DFT results

1. β-trisilicon tetranitride, As_{N}, charge -3, spin 1/2, on the N site with 3 Si at a mean 1.74 Å, about C1 symmetry, nucleus: Si with 4 N at 1.75 to 1.79 Å, 2.63 Å from the atom with the most spin: PBEsol on HSE06 geometries (remark: this charge is never the stable one; the isotropic part lacks core polarization) ²⁹Si Fermi contact term -24.7 MHz, b(²⁹Si) (A∥ = a + 2b) -3.04 MHz
2. diamond cubic Si (Fd-3m), interstitial Os, charge +1, spin 1/2, about D2d symmetry, nucleus: Si with 4 Si at 2.36 to 2.40 Å and 1 Os at 2.71 Å, 2.71 Å from the atom with the most spin, mean of 4 alike: r2SCAN on HSE06 geometries (remark: sensitive to the k-mesh; the isotropic part lacks core polarization) ²⁹Si Fermi contact term 4.65 MHz, b(²⁹Si) (A∥ = a + 2b) 0.48 MHz
3. 4H-SiC (P63mc), interstitial W, 4H polytype, charge +3, spin 1/2, about Cs symmetry, nucleus: Si with 4 C at 1.77 to 2.04 Å and 1 W at 2.33 Å, 2.33 Å from the atom with the most spin, mean of 2 alike: DD-PBE0 on HSE06 geometries (remark: the isotropic part lacks core polarization) ²⁹Si Fermi contact term 13.7 MHz, b(²⁹Si) (A∥ = a + 2b) -1.79 MHz
4. alpha-quartz silicon dioxide, Mg_{Si}–V_{O} center, charge +1, spin 1/2, about C1 symmetry, nucleus: Si with 4 O at 1.58 to 1.81 Å, part of the defect, 5.81 Å from the atom with the most spin: r2SCAN on HSE06 geometries (remark: HSE06, which gave the structure, may spread the hole too far; the isotropic part lacks core polarization) ²⁹Si Fermi contact term 0.01 MHz, b(²⁹Si) (A∥ = a + 2b) -0.06 MHz